Computed values

WTeO6 [R-3, no. 148], (10-10) surface plane, 4.4 Å slab
functional: DFT (PBEsol)
mean distance to the nearest neighbour: 1.840 Å
distance between the film's outermost nuclei: 6.364 Å
shortest distance between two atoms: 1.688 Å

Sb4Te5Se [Cm, no. 8], (010) surface plane, 4.2 Å slab
functional: DFT (PBEsol)
mean distance to the nearest neighbour: 2.717 Å
distance between the film's outermost nuclei: 4.247 Å
shortest distance between two atoms: 2.571 Å

ZrCl [R-3m, no. 166], freestanding sheet, number of layers: 1
functional: PBE+D3(BJ)
mean distance to the nearest neighbour: 2.631 Å
height between the outermost atoms: 5.873 Å
lattice constant a: 3.404 Å

TiVO4 [Cmmm], (100) surface, 12.9 Å film
functional: DFT (PBEsol)
mean distance to the nearest neighbour: 1.832 Å
distance between the film's outermost nuclei: 12.55 Å
shortest distance between two atoms: 1.736 Å

HgCdSTe [R3m, no. 160], (11-20) surface plane, 6.7 Å slab
functional: DFT (PBE)
mean distance to the nearest neighbour: 2.601 Å
distance between the film's outermost nuclei: 5.083 Å
shortest distance between two atoms: 2.491 Å

GaIn3Te4 [Pm, no. 6], freestanding sheet, number of layers: 1
functional: r2SCAN+D3(BJ)
mean distance to the nearest neighbour: 2.727 Å
height between the outermost atoms: 5.535 Å
lattice constant a: 4.248 Å
lattice constant b: 7.364 Å

CsCl-type NiBe, (110) surface plane, 5.5 Å slab
functional: r2SCAN meta-GGA
mean distance to the nearest neighbour: 2.215 Å
distance between the film's outermost nuclei: 3.670 Å
shortest distance between two atoms: 2.187 Å

HfTa2C3 [I4/mmm], (001) surface, 13.5 Å film
functional: DFT (PBEsol)
mean distance to the nearest neighbour: 2.186 Å
distance between the film's outermost nuclei: 11.33 Å
shortest distance between two atoms: 2.088 Å

VTa2Si6 [C222, no. 21], (001) surface plane, 6.5 Å slab
functional: DFT (PBEsol)
mean distance to the nearest neighbour: 2.533 Å
distance between the film's outermost nuclei: 4.363 Å
shortest distance between two atoms: 2.526 Å

WHf [Pm-3m, no. 221], (110) surface plane, 11.6 Å slab
functional: DFT (PBEsol)
mean distance to the nearest neighbour: 2.767 Å
distance between the film's outermost nuclei: 9.399 Å
shortest distance between two atoms: 2.720 Å

Zn2SeTe [P3m1, no. 156], (11-20) surface plane, 4.1 Å slab
functional: DFT-LDA
mean distance to the nearest neighbour: 2.393 Å
distance between the film's outermost nuclei: 2.729 Å
shortest distance between two atoms: 2.344 Å

Re2B [I4/mcm, no. 140], (101) surface plane, 7.0 Å slab
functional: DFT-LDA
mean distance to the nearest neighbour: 2.237 Å
distance between the film's outermost nuclei: 5.472 Å
shortest distance between two atoms: 2.191 Å

W3MoP4Br4, freestanding sheet
functional: DFT (PBE)
mean distance to the nearest neighbour: 2.510 Å
height between the outermost atoms: 3.449 Å
lattice constant a: 6.524 Å
mean distance from Mo to its 6 nearest neighbours: 2.551 Å
mean distance from W to its 6 nearest neighbours: 2.551 Å

CdSiAs2 [R3m], (11-20) surface, 6.1 Å film
functional: DFT (PBEsol)
mean distance to the nearest neighbour: 2.411 Å
distance between the film's outermost nuclei: 4.973 Å
shortest distance between two atoms: 2.308 Å

Zr2N [P42/mnm], (100) surface, 8.1 Å film
functional: DFT (PBEsol)
mean distance to the nearest neighbour: 2.211 Å
distance between the film's outermost nuclei: 6.921 Å
shortest distance between two atoms: 2.123 Å

Ta2Se [P4/nmm, no. 129], (100) surface plane, 6.7 Å slab
functional: DFT (PBE)
mean distance to the nearest neighbour: 2.645 Å
distance between the film's outermost nuclei: 5.324 Å
shortest distance between two atoms: 2.604 Å

Sb2InP3 [P-6m2, no. 187], (11-20) surface plane, 7.0 Å slab
functional: DFT (PBE)
mean distance to the nearest neighbour: 2.517 Å
distance between the film's outermost nuclei: 4.686 Å
shortest distance between two atoms: 2.279 Å

rutile GeO2 [P4_2/mnm, no. 136], (001) surface plane, 5.8 Å slab
functional: DFT (PBE)
mean distance to the nearest neighbour: 1.819 Å
distance between the film's outermost nuclei: 6.328 Å
shortest distance between two atoms: 1.819 Å

B2 AlRu, (110) surface plane, 4.2 Å slab
functional: DFT (PBE)
mean distance to the nearest neighbour: 2.578 Å
distance between the film's outermost nuclei: 2.118 Å
shortest distance between two atoms: 2.578 Å

matlockite-type SrFBr, (100) surface plane, 10.5 Å slab
functional: DFT (PBEsol)
mean distance to the nearest neighbour: 2.649 Å
distance between the film's outermost nuclei: 8.607 Å
shortest distance between two atoms: 2.374 Å

TaC [F-43m, no. 216], (110) surface plane, 10.1 Å slab
functional: DFT-LDA
mean distance to the nearest neighbour: 2.028 Å
distance between the film's outermost nuclei: 8.532 Å
shortest distance between two atoms: 1.997 Å

B2 AgSc [Pm-3m, no. 221], (110) surface plane, 7.2 Å slab
functional: DFT (PBEsol)
mean distance to the nearest neighbour: 2.855 Å
distance between the film's outermost nuclei: 4.759 Å
shortest distance between two atoms: 2.791 Å

Heusler SnMnNi2 [Fm-3m, no. 225], (110) surface plane, 6.4 Å slab
functional: DFT (PBE)
mean distance to the nearest neighbour: 2.554 Å
distance between the film's outermost nuclei: 4.694 Å
shortest distance between two atoms: 2.489 Å

In2SeS [Cm, no. 8], freestanding sheet, number of layers: 1
functional: PBE+D3(BJ)
mean distance to the nearest neighbour: 2.578 Å
height between the outermost atoms: 5.484 Å
lattice constant a: 3.953 Å
lattice constant b: 20.49 Å